With r²SCAN+rVV10, we obtain for GeAsTe2 (Pmmm, no. 47) a plasma energy of 7.87 eV, a v_F,rms of 11.0 ×10⁵ m/s, a bulk resistivity × electron mean free path of 9.51 ×10⁻¹⁶ Ω m², a minimum plasma energy ħω_p of 7.72 eV, a largest principal value of ω_p of 7.94 eV and a ρ_0λ along the best axis of 9.11 ×10⁻¹⁶ Ω m².

Calculations on IrMgO4 (P21/c, no. 14) with DFT (r2SCAN) yield a plasma energy of 0.82 eV, a v_F,rms of 1.83 ×10⁵ m/s, a bulk resistivity × electron mean free path of 156 ×10⁻¹⁶ Ω m², a minimum plasma energy ħω_p of 0.25 eV, a largest principal value of ω_p of 1.10 eV and a ρ_0λ along the best axis of 90.1 ×10⁻¹⁶ Ω m².

With DFT (r2SCAN), we obtain for Li2Si (R-3m, no. 166) a plasma energy of 4.15 eV, a v_F,rms of 8.06 ×10⁵ m/s, a bulk resistivity × electron mean free path of 23.1 ×10⁻¹⁶ Ω m², a minimum plasma energy ħω_p of 2.43 eV, a largest principal value of ω_p of 4.78 eV and a ρ_0λ along the best axis of 17.5 ×10⁻¹⁶ Ω m².

With DFT (r2SCAN), we obtain for Al2Rh2Sr (P4/nmm, no. 129) a plasma energy of 3.50 eV, a v_F,rms of 4.66 ×10⁵ m/s, a bulk resistivity × electron mean free path of 20.2 ×10⁻¹⁶ Ω m², a minimum plasma energy ħω_p of 2.15 eV, a largest principal value of ω_p of 4.01 eV and a ρ_0λ along the best axis of 15.7 ×10⁻¹⁶ Ω m².

Calculations on Pt3Ca2Ge5 (Cmc21, no. 36) with DFT (r2SCAN) yield a plasma energy of 3.28 eV, a v_F,rms of 5.29 ×10⁵ m/s, a bulk resistivity × electron mean free path of 25.4 ×10⁻¹⁶ Ω m², a minimum plasma energy ħω_p of 1.84 eV, a largest principal value of ω_p of 4.76 eV and a ρ_0λ along the best axis of 12.7 ×10⁻¹⁶ Ω m².

With DFT (r2SCAN), we obtain for Sr2Pd3InAs4 (P-4m2) a plasma energy of 3.04 eV, a v_F,rms of 4.06 ×10⁵ m/s, a bulk resistivity × electron mean free path of 24.1 ×10⁻¹⁶ Ω m², a minimum plasma energy ħω_p of 2.23 eV, a largest principal value of ω_p of 3.37 eV and a ρ_0λ along the best axis of 20.7 ×10⁻¹⁶ Ω m².

Calculations on AlY2Ca (Immm, no. 71) with DFT (r2SCAN) yield a plasma energy of 2.64 eV, a v_F,rms of 3.89 ×10⁵ m/s, a bulk resistivity × electron mean free path of 31.6 ×10⁻¹⁶ Ω m², a minimum plasma energy ħω_p of 1.65 eV, a largest principal value of ω_p of 3.54 eV and a ρ_0λ along the best axis of 21.5 ×10⁻¹⁶ Ω m².

With DFT (r2SCAN), we obtain for Zn3Pt2Sr2 (C2/m, no. 12) a plasma energy of 4.16 eV, a v_F,rms of 6.02 ×10⁵ m/s, a bulk resistivity × electron mean free path of 18.1 ×10⁻¹⁶ Ω m², a minimum plasma energy ħω_p of 3.21 eV, a largest principal value of ω_p of 4.69 eV and a ρ_0λ along the best axis of 15.5 ×10⁻¹⁶ Ω m².

With r²SCAN+rVV10, we obtain for HfCaSb2 (R-3m, no. 166) a plasma energy of 2.55 eV, a v_F,rms of 6.23 ×10⁵ m/s, a bulk resistivity × electron mean free path of 48.6 ×10⁻¹⁶ Ω m², a minimum plasma energy ħω_p of 2.08 eV, a largest principal value of ω_p of 2.76 eV and a ρ_0λ along the best axis of 41.9 ×10⁻¹⁶ Ω m².

With DFT (r2SCAN), we obtain for Ni5GeAs2 (Immm) a plasma energy of 3.91 eV, a v_F,rms of 3.40 ×10⁵ m/s, a bulk resistivity × electron mean free path of 12.5 ×10⁻¹⁶ Ω m², a minimum plasma energy ħω_p of 3.29 eV, a largest principal value of ω_p of 4.60 eV and a ρ_0λ along the best axis of 9.54 ×10⁻¹⁶ Ω m².

With DFT (r2SCAN), we obtain for La2Pt4Al5 (Fmmm) a plasma energy of 3.62 eV, a v_F,rms of 5.33 ×10⁵ m/s, a bulk resistivity × electron mean free path of 21.1 ×10⁻¹⁶ Ω m², a minimum plasma energy ħω_p of 2.81 eV, a largest principal value of ω_p of 4.12 eV and a ρ_0λ along the best axis of 17.7 ×10⁻¹⁶ Ω m².

With DFT (r2SCAN), we obtain for GaMnSc (P63/mmc, no. 194) a plasma energy of 2.65 eV, a v_F,rms of 2.70 ×10⁵ m/s, a bulk resistivity × electron mean free path of 20.7 ×10⁻¹⁶ Ω m², a minimum plasma energy ħω_p of 1.99 eV, a largest principal value of ω_p of 3.63 eV and a ρ_0λ along the best axis of 12.5 ×10⁻¹⁶ Ω m².

Calculations on Zr6PdZn (Pm-3) with DFT (r2SCAN) yield a plasma energy of 3.76 eV, a v_F,rms of 2.89 ×10⁵ m/s, a bulk resistivity × electron mean free path of 11.5 ×10⁻¹⁶ Ω m² and a charge-current spin polarization P_j of 1 %.

Calculations on Sr2Pt4GeSb3 (P-4m2) with DFT (r2SCAN) yield a plasma energy of 4.43 eV, a v_F,rms of 5.92 ×10⁵ m/s, a bulk resistivity × electron mean free path of 16.1 ×10⁻¹⁶ Ω m², a minimum plasma energy ħω_p of 3.12 eV, a largest principal value of ω_p of 4.96 eV and a ρ_0λ along the best axis of 13.0 ×10⁻¹⁶ Ω m².

Calculations on Au2CaBa2 (P4/mbm, no. 127) with DFT (r2SCAN) yield a plasma energy of 2.58 eV, a v_F,rms of 3.51 ×10⁵ m/s, a bulk resistivity × electron mean free path of 27.5 ×10⁻¹⁶ Ω m², a minimum plasma energy ħω_p of 2.47 eV, a largest principal value of ω_p of 2.78 eV and a ρ_0λ along the best axis of 24.2 ×10⁻¹⁶ Ω m².

Calculations on AlCu14Pd (Amm2, no. 38) with DFT (r2SCAN) yield a plasma energy of 5.78 eV, a v_F,rms of 7.46 ×10⁵ m/s, a bulk resistivity × electron mean free path of 12.0 ×10⁻¹⁶ Ω m², a minimum plasma energy ħω_p of 5.38 eV, a largest principal value of ω_p of 6.38 eV and a ρ_0λ along the best axis of 10.4 ×10⁻¹⁶ Ω m².

Calculations on Sc4CBi2N (P-3m1, no. 164) with DFT (r2SCAN) yield a plasma energy of 4.66 eV, a v_F,rms of 5.75 ×10⁵ m/s, a bulk resistivity × electron mean free path of 14.9 ×10⁻¹⁶ Ω m², a minimum plasma energy ħω_p of 1.42 eV, a largest principal value of ω_p of 5.62 eV and a ρ_0λ along the best axis of 10.4 ×10⁻¹⁶ Ω m².

With r²SCAN+rVV10, we obtain for Y8Si3Te4S (R-3m, no. 166) a plasma energy of 3.24 eV, a v_F,rms of 6.16 ×10⁵ m/s, a bulk resistivity × electron mean free path of 29.6 ×10⁻¹⁶ Ω m², a minimum plasma energy ħω_p of 2.79 eV, a largest principal value of ω_p of 3.44 eV and a ρ_0λ along the best axis of 26.9 ×10⁻¹⁶ Ω m².

With DFT (r2SCAN), we obtain for Co4ScB4 (P42/nmc, no. 137) a plasma energy of 1.97 eV, a v_F,rms of 2.09 ×10⁵ m/s, a bulk resistivity × electron mean free path of 30.6 ×10⁻¹⁶ Ω m², a minimum plasma energy ħω_p of 0.99 eV, a largest principal value of ω_p of 2.31 eV and a ρ_0λ along the best axis of 23.0 ×10⁻¹⁶ Ω m².

With DFT (r2SCAN), we obtain for TaRuB (Pmma) a plasma energy of 3.60 eV, a v_F,rms of 3.33 ×10⁵ m/s, a bulk resistivity × electron mean free path of 13.9 ×10⁻¹⁶ Ω m², a minimum plasma energy ħω_p of 1.52 eV, a largest principal value of ω_p of 5.42 eV and a ρ_0λ along the best axis of 6.42 ×10⁻¹⁶ Ω m².

Calculations on Sn4ZnPt3Sr2 (P-4m2, no. 115) with DFT (r2SCAN) yield a plasma energy of 4.85 eV, a v_F,rms of 7.19 ×10⁵ m/s, a bulk resistivity × electron mean free path of 15.6 ×10⁻¹⁶ Ω m², a minimum plasma energy ħω_p of 3.82 eV, a largest principal value of ω_p of 5.30 eV and a ρ_0λ along the best axis of 13.1 ×10⁻¹⁶ Ω m².

Calculations on BaAgAu2Zn (I-4m2) with DFT (r2SCAN) yield a plasma energy of 4.92 eV, a v_F,rms of 6.76 ×10⁵ m/s, a bulk resistivity × electron mean free path of 15.6 ×10⁻¹⁶ Ω m², a minimum plasma energy ħω_p of 4.90 eV, a largest principal value of ω_p of 4.97 eV and a ρ_0λ along the best axis of 15.3 ×10⁻¹⁶ Ω m².

Calculations on Sn2Al3RuLa3 (P-62m, no. 189) with DFT (r2SCAN) yield a plasma energy of 2.39 eV, a v_F,rms of 3.44 ×10⁵ m/s, a bulk resistivity × electron mean free path of 32.2 ×10⁻¹⁶ Ω m², a minimum plasma energy ħω_p of 2.38 eV, a largest principal value of ω_p of 2.41 eV and a ρ_0λ along the best axis of 27.6 ×10⁻¹⁶ Ω m².

With DFT (r2SCAN), we obtain for Al3Ba4Si5 (P-6m2, no. 187) a plasma energy of 3.48 eV, a v_F,rms of 5.43 ×10⁵ m/s, a bulk resistivity × electron mean free path of 22.6 ×10⁻¹⁶ Ω m², a minimum plasma energy ħω_p of 1.64 eV, a largest principal value of ω_p of 4.10 eV and a ρ_0λ along the best axis of 16.5 ×10⁻¹⁶ Ω m².

With DFT (r2SCAN), we obtain for RuTiO4 (Cmmm, no. 65) a plasma energy of 0.53 eV, a v_F,rms of 1.21 ×10⁵ m/s, a bulk resistivity × electron mean free path of 232 ×10⁻¹⁶ Ω m², a minimum plasma energy ħω_p of 0.37 eV, a largest principal value of ω_p of 0.61 eV and a ρ_0λ along the best axis of 173 ×10⁻¹⁶ Ω m².

Calculations on MnLa3S6 (Cmc21, no. 36) with r²SCAN+rVV10 yield a plasma energy of 0.33 eV, a v_F,rms of 0.76 ×10⁵ m/s, a bulk resistivity × electron mean free path of 377 ×10⁻¹⁶ Ω m², a minimum plasma energy ħω_p of 0.28 eV, a largest principal value of ω_p of 0.37 eV and a ρ_0λ along the best axis of 278 ×10⁻¹⁶ Ω m².

Calculations on La2Cu4GaAl (P-3m1) with DFT (r2SCAN) yield a plasma energy of 4.22 eV, a v_F,rms of 4.38 ×10⁵ m/s, a bulk resistivity × electron mean free path of 14.5 ×10⁻¹⁶ Ω m², a minimum plasma energy ħω_p of 3.15 eV, a largest principal value of ω_p of 4.66 eV and a ρ_0λ along the best axis of 13.6 ×10⁻¹⁶ Ω m².

Calculations on PdCu2Si (Cmcm, no. 63) with DFT (r2SCAN) yield a plasma energy of 4.53 eV, a v_F,rms of 6.14 ×10⁵ m/s, a bulk resistivity × electron mean free path of 15.9 ×10⁻¹⁶ Ω m², a minimum plasma energy ħω_p of 4.17 eV, a largest principal value of ω_p of 4.69 eV and a ρ_0λ along the best axis of 14.7 ×10⁻¹⁶ Ω m².

With DFT (r2SCAN), we obtain for Ca8Mn3N8 (C2/m) a plasma energy of 1.12 eV, a v_F,rms of 1.73 ×10⁵ m/s, a bulk resistivity × electron mean free path of 73.2 ×10⁻¹⁶ Ω m², a minimum plasma energy ħω_p of 0.27 eV, a largest principal value of ω_p of 1.89 eV and a ρ_0λ along the best axis of 26.6 ×10⁻¹⁶ Ω m².

With DFT (r2SCAN), we obtain for In2PtBa3 (C2/c, no. 15) a plasma energy of 1.98 eV, a v_F,rms of 2.88 ×10⁵ m/s, a bulk resistivity × electron mean free path of 41.3 ×10⁻¹⁶ Ω m², a minimum plasma energy ħω_p of 1.27 eV, a largest principal value of ω_p of 2.87 eV and a ρ_0λ along the best axis of 22.5 ×10⁻¹⁶ Ω m².

Calculations on AuMn3N (Pm-3m, no. 221) with DFT (r2SCAN) yield a plasma energy of 3.23 eV, a v_F,rms of 4.34 ×10⁵ m/s, a bulk resistivity × electron mean free path of 23.1 ×10⁻¹⁶ Ω m² and a charge-current spin polarization P_j of 35 %.

Calculations on Ir6FeTi (P4/mmm, no. 123) with DFT (r2SCAN) yield a plasma energy of 4.36 eV, a v_F,rms of 3.74 ×10⁵ m/s, a bulk resistivity × electron mean free path of 11.1 ×10⁻¹⁶ Ω m², a minimum plasma energy ħω_p of 4.05 eV, a largest principal value of ω_p of 4.91 eV and a ρ_0λ along the best axis of 8.85 ×10⁻¹⁶ Ω m².